First-principles data

When interstitial Mo at the ⟨100⟩ edge dislocation in Mo in Im-3m (Burgers vector ⟨100⟩, line along ⟨011⟩, glide plane (011), one defect per 8.9 Å of line) is calculated with PBEsol, the core-centre distance of the minimum-energy site is 1.3 Å and the ΔV/V (Voronoi) of its most favorable site in the clean core is 10.8 %.